Computed values

compound & space group & case & functional & remark & result \\
\hline
HfF4(100) with one added HfF4 unit & - & reaction Hf* + 4 F* + 2 CH3OH(g) → HfF2(OCH3)2(g) + 2 HF(g) at the added Hf atom (originally bonded to 6 F), 1.52 nm² cell & HSE06-D3(BJ)//r²SCAN+rVV10 & r2SCAN+rVV10 missed its lab check on which materials etch & overall reaction energy per atom removed 2.40 eV \\
one Zn adatom at the A step of Hf(0001), the step with a square microfacet & - & - & PBEsol & - & distance to the nearest Hf atom (at the step's foot) 2.76 Å; magnitude of its Hirshfeld spin moment (at the step's foot) 0.00 μB \\
Si2N2O & - & recoiling O atom, sinoite structure, axes c < b < a, bonded to 2 Si, 200-atom cell at 0 K, kicked about 3° off [001], 79° from pointing at a bonded neighbour, on a line that passes 0.2 Å from the O atom 4.8 Å ahead & r²SCAN molecular dynamics & may be off, as a trajectory didn't conserve energy well & greatest kinetic energy of any other atom (after a recoil of 17.2 eV) 1.9 eV \\
surface reaction cyclo[CH2CH2CH2CH2CHCH]* -> cyclo[CH2CH2CH2CHCHCH]* + H* on the (110) face of tetragonal MoSi2, Mo/Si-terminated & - & - & RPBE//rev-vdW-DF2 & not checked against measurements & reaction energy (each species adsorbed separately) 0.59 eV \\
HfZrO4 & Pc & Ta on Hf's site next to interstitial H, polar orthorhombic phase, Hf and Zr in alternate (001) planes, charge -2, atom: Ta with 1 H at 1.79 Å and 6 O at 2.07 to 2.27 Å, part of the defect & r²SCAN ΔSCF & such values missed their lab check, which had only other elements; the frozen core may make Ta's shifts 10 to 20% too large & core-level Ta 4f binding-energy shift (relative to Ta on Hf's site at charge +1) -2.64 eV; initial-state part of the Ta 4f shift (relative to Ta on Hf's site at charge +1) -2.11 eV; final-state (screening) part of the Ta 4f shift (relative to Ta on Hf's site at charge +1) -0.53 eV \\
amorphous In-Zn oxide (In:Zn = 2:1) & - & In atom (bonded to 6 O; 3.72 Å from the defect) at interstitial H (charge -1; as H on metal; nearest metals Zn at 1.6 Å, Zn at 2.4 Å, In at 2.7 Å, In at 3.3 Å and In at 3.4 Å) & r2SCAN & such values missed their lab check, which had only other elements; a learned potential made the glass; usually not the lowest form at this charge & quadrupole coupling C_Q of ¹¹⁵In -165 MHz; field-gradient asymmetry η 0.49 \\
amorphous In-Ga oxide (In:Ga = 3:1) & - & O atom (bonded to 2 In and 1 Ga; 2.65 Å from the defect) at an O vacancy holding one H (charge +1; as H on metal; the missing O was bonded to 3 In and 1 Ga; nearest metals Ga at 2.0 Å, In at 2.1 Å, In at 2.2 Å, In at 2.4 Å and In at 3.6 Å) & HSE06 on r²SCAN geometries & such values missed their lab check; a learned potential made the glass & quadrupole coupling C_Q of ¹⁷O 5.46 MHz \\
Mo(110), with half a layer of O in threefold hollows (2×1) & - & C atom (in C11H19O2; bonded to 4 C; one of 2 alike) of reacted 2,2,6,6-tetramethyl-3,5-heptanedione (enol) (split into C11H19O2 (on Mo) and H (on O)), coverage 0.55 per nm² & RPBE ΔSCF on r²SCAN+rVV10 geometries & not checked against measurements; other products may be lower & core-level C 1s binding-energy shift (relative to C bonded to 4 C in gaseous Hthd, a mean over 2 such atoms, after adding the adsorbate-free surface's work function) -0.38 eV \\
substitutional Pd at the Nb site 3.3 Å below the Si-terminated NbSi2(10-12) surface & - & - & r²SCAN+rVV10 on rescaled rev-vdW-DF2 geometries & the same calculation in rev-vdW-DF2 missed its lab check on pure metals & substitution energy (Pd taken from solid Pd, Nb returned to solid Nb) 1.55 eV; segregation energy (from the like site 4.1 Å deep, negative if this site is favored) -0.42 eV \\
bare Ru(0001) & - & band of the wag of CH2 bonded to O and Ru (one mode per cell) at the reacting site after the step OMe* → H2C=O* + H* (earlier: OMe is adsorbed alone), 1.0 nm² cell & r²SCAN+rVV10 & the product may have lower forms & share of the named motion in the band 75 % \\
monoclinic HfO2(010) between W(110) electrodes with 5.6 more O per nm² & - & H on O's site (1.8 Å into the monoclinic HfO2(010) from the electrode's outer plane; nearest its centre are H at 0.0 Å, W at 1.9 Å and Hf at 2.1 Å) in a stack & PBEsol on r²SCAN geometries & atoms' shifts narrowly missed their lab check; one small model of the interface; includes a wider rearrangement of the stack & initial-state W 4f binding-energy shift caused by the defect (one atom 3.3 Å from the defect's centre, the higher in value of 2 sorts there) 0.20 eV; initial-state O 1s binding-energy shift caused by the defect (one atom 3.3 Å from the defect's centre) 0.03 eV; initial-state O 1s binding-energy shift caused by the defect (one atom 3.4 Å from the defect's centre) -0.13 eV; initial-state O 1s binding-energy shift caused by the defect (one atom 3.6 Å from the defect's centre) -0.79 eV \\
bare Ir(111) surface & - & ordered monolayer of the thiol C12H10S (R-SH → RS* + ½ H2, R = biphenyl-4-yl) & rev-vdW-DF2 & this kind of calculation missed its lab check & packing density with the lowest energy per molecule (out of 3.93, 4.49 and 5.24) 3.93 molecules/nm² \\
platinum interstitial in amorphous Ni60Nb40 & - & relaxation started from the biggest holes in the network, averaged over sites & PBEsol on r²SCAN geometries & the same calculation in r2SCAN missed its lab check; a learned potential made the glass; single hops understate the barrier to diffusion & barrier of the easiest single hop 1.52 eV \\
cuprite (cuprous oxide) & - & N substitutional on O (N_{O}), spin-polarized, total moment 1 μB at charge state 0 and 0 μB at charge state -1 & DD-r²SCAN + one-dimensional multiphonon theory with HSE06 coupling & from an extrapolated curve; other routes probably dominate; such values missed their lab check badly, and real capture can be far faster & direct multiphonon capture cross-section at 300 K (hole capture at charge -1) 1.5e-21 cm² \\
aqueous cleavage of the Si-C bond of SiF3-CH=CH2 (a cluster model of a low-k film, as made or after a plasma) by water & - & associative mechanism in pure water, 3 extra explicit H2O, alternative to the lowest-energy path found & ωB97M-V/C-PCM//B3LYP-D4 & this method missed its lab check & Gibbs energy barrier at 25 °C (largest rise from the reactants or any minimum reached first) 130.3 kJ/mol \\
antiparallel bilayer CdI2-type ZnBr2 on GaSe, AbbA AcB stacking & - & stacking order: bottom → top, anions: uppercase, in-plane lattices: strained to match & LDA & not checked against measurements & energy relative to AbbA BaC stacking 48.27 meV per unit cell; interlayer spacing between the facing atomic planes 3.795 Å; electrostatic potential step (vacuum above minus below) 32.2 mV \\
zinc-blende ZnTe & - & Sb substitutional on Te (Sb_{Te}), 1×10²⁰ cm⁻³ of defects in the -1 charge state, neglecting phonon-carrier scattering & r²SCAN + T-matrix and Boltzmann transport & this method missed its lab check on dopants that give free carriers; the change in the bonds probably reaches beyond the atoms calculated & lattice thermal conductivity at 300 K (with only the defect's mass change) 18.1 W/(m K) \\
a-InGaZnO (In:Ga:Zn = 2:1:2) & - & O atom (of a hydroxyl; neighbours Zn at 2.07 Å (which has 4 O), In at 2.27 Å (6 O), In at 2.37 Å (6 O); H at 0.970 Å; 0.97 Å from the defect) at interstitial H (charge +1; as a hydroxyl; nearest metals Zn at 2.4 Å, In at 2.7 Å, In at 2.7 Å, In at 2.8 Å and Zn at 2.9 Å) & r²SCAN ΔSCF & a learned potential made the glass; without the cell's charged background, about 0.2 eV higher per unit of positive charge & core-level O 1s binding-energy shift (relative to its element's mean in the defect-free film) 1.62 eV \\
interstitial H in amorphous In-Sn-Zn oxide (In:Sn:Zn = 1:1:1) & - & - & r2SCAN & a learned potential made the glass; not checked against measurements; the RPA puts such levels lower in energy & standard deviation over samples of the transition level (+1/-1, between each charge's most stable site, counting only the hydride at -1) 0.14 eV \\
a-InGaZnO (In:Ga:Zn = 1:4:1) & - & Ga atom (bonded to 4 O; 3.96 Å from the defect) at interstitial H (charge -1; as a hydroxyl; nearest metals Ga at 2.4 Å, In at 2.7 Å, Ga at 3.0 Å, Ga at 3.3 Å and Ga at 3.4 Å) & HSE06 on r²SCAN geometries & such values missed their lab check; a learned potential made the glass; metals trap two of the electrons, and in HSE06 such forms are almost never as stable as charge +1; includes a lasting rearrangement of the glass & quadrupole coupling C_Q of ⁷¹Ga 30.4 MHz \\
cubic gallium arsenide & - & Hf substitutional on Ga (Hf_{Ga}), lowest-energy structure taken separately for each charge & r2SCAN & - & isotropic principal value of the elastic dipole (positive if it expands the crystal) (charge +1, Fermi level at the valence band top) 6.1 eV \\
luzonite Ga0.75Al0.25As & - & Pt substitutional on Ga (Pt_{Ga}), alloy with an ordered atomic arrangement & r2SCAN & this charge state isn't settled & Bader charge of the Pt atom (defect charge +1) -0.32 e; Bader charge of the Pt atom (defect charge 0) -0.33 e; Bader charge of the Pt atom (defect charge -1) -0.37 e \\
reaction 3 HfI4(g) + 4 (CH3)2NNH2(g) → Hf3N4(s) + 4 CH3NCH2(g) + 12 HI(g) & - & - & rev-vdW-DF2 & this method missed its lab check, putting depositions too far uphill & electronic reaction energy 5.12 eV; reaction free energy with each gas at 1 bar (200 °C) -2.48 eV; reaction free energy with each gas at 1 bar (300 °C) -3.66 eV; reaction free energy with each gas at 1 bar (400 °C) -4.85 eV \\
clean c-TaN(100) with a distorted structure & - & N atom (bonded to H and 2 C, and to Ta of the surface) of intact adsorbed pyrrole, surface concentration Γ = 0.65 nm⁻² & RPBE ΔSCF on r²SCAN+rVV10 geometries & not checked against measurements; the thin slab distorts; the surface is metastable, as it has a lower form; the slab is probably too thin, so it may be 0.4 eV off & core-level N 1s binding-energy shift (relative to N bonded to H and 2 C in gaseous pyrrole, after adding the adsorbate-free surface's work function) -2.90 eV \\
amorphous In2O3 & - & one H2 molecule, at one cell's lowest site, centred 2.06 Å from the nearest atom of the undisturbed glass, closest contact H to O 1.80 Å, at rest & r²SCAN+rVV10 & a learned potential made the glass; for the intact gas, which may also react with the glass & Bader charge of the molecule -0.02 e; bond length in the molecule 0.779 Å; largest displacement of an atom of the glass 0.13 Å; strain energy of the glass 0.05 eV \\
H3PO4-assisted hydrolysis of the Si–O bond in the SiO2 cluster model Si(OH)3-OSi(OH)2F in aqueous solution & - & 3 additional explicit water molecules, 1 M etchant, associative mechanism & PBE0-D3(BJ)/SMD//B3LYP-D4 & this method missed its lab check; the change with temperature is unreliable & log10 of the Eyring rate per bond in s⁻¹ (80 °C, 1 mol/L of etchant) 1.6; log10 of the Eyring rate per bond in s⁻¹ (160 °C, 1 mol/L of etchant) 1.5 \\
bare amorphous Al2O3 & - & recoil ejection of O from the surface, kick along the outward normal to the O atom, which has 2 O-Al bonds to the surface and is outermost, 1.11 nm² cell at 0 K & RPBE on r²SCAN geometries & not checked against measurements; a learned potential made the glass & frozen-atom removal energy (to take neutral O far away with every atom frozen) 7.95 eV \\
AgCl(100) slab & - & reaction Ag* + TMEDA(g) → Ag(TMEDA)* (TMEDA = tetramethylethylenediamine) at a top Ag atom (originally bonded to 4 Cl), 1.81 nm² surface cell & HSE06-D3(BJ)//r²SCAN+rVV10 & not checked against measurements; the whole slab distorted, so it may not be the real surface & reaction energy of the ligand's uptake -1.33 eV \\
monoclinic zirconia & - & C–Cl defect pair (C_{O}–Cl_{O}), charge 0, spin 1/2, on the O site with 4 Zr at a mean 2.21 Å and the O site with 3 Zr at a mean 2.09 Å, about C1 symmetry, nucleus: Zr with 6 O at 2.03 to 2.22 Å and 1 Cl at 2.44 Å, 4.71 Å from the atom with the most spin & PBEsol on HSE06 geometries & this charge is never the stable one; the isotropic part lacks core polarization & axial ⁹¹Zr hyperfine coupling b (A∥ = a + 2b) -2.83 MHz \\
reaction 60/13 ZrAl3(s) + [Al(N(CH3)2)3]2(g) → 32/13 Al4C3(s) + 6 AlN(s) + 60/13 ZrC(s) + 18 H2(g) & - & - & RPBE//rev-vdW-DF2 & this method missed its lab check, putting depositions too far uphill & electronic reaction energy -6.61 eV; reaction free energy with each gas at 1 bar (200 °C) -19.45 eV; reaction free energy with each gas at 1 bar (300 °C) -21.25 eV; reaction free energy with each gas at 1 bar (400 °C) -23.11 eV \\
monoclinic HfO2(001) hydroxylated to 7.6 bridging OH nm⁻² & - & ordered monolayer of the aminosilane C14H16F17NSi (O-H* + R-SiMe2(NMe2) → O-SiMe2R* + HNMe2, R = 1H,1H,2H,2H-perfluorodecyl), molecular coverage 2.53 nm⁻², 2 per periodic cell & r²SCAN+rVV10 on rev-vdW-DF2 geometries & not checked against measurements & reaction energy per molecule (from the uncoated surface and the gas, negative if favourable) -1.55 eV \\
Al(CH3CH(CH3)O)(CH3O)(CH3) + CH3OH → Al(CH3CH(CH3)O)(CH3O)2 + CH4 (gas phase) & - & - & ωB97M-V//ωB97X-D3(BJ) & - & Eckart tunneling factor at the highest transition state (100 °C) 1; Eckart tunneling factor at the highest transition state (200 °C) 1; Eckart tunneling factor at the highest transition state (300 °C) 1; Eckart tunneling factor at the highest transition state (400 °C) 1 \\